Calculated properties

Ru(0001), with a quarter layer of O in hcp hollows (2×2), surface Ru atom (bonded to O and 9 Ru, and to C and Ru of the adsorbate; 1.1 Å below the adsorbate-free surface's top heavy atom; one of 2 alike) beside the adsorbed product of the step Ru(dmbd)(CO)3 → Ru(dmbd)(CO)2* + CO* (dmbd = 2,3-dimethylbutadiene), coverage 0.99 per nm² / r2SCAN on r2SCAN+rVV10 geometries (remark: the product may have lower forms) / Bader charge of Ru (ground state) 0.25 e / Bader charge of Ru (with the core hole, counting its charge) -0.07 e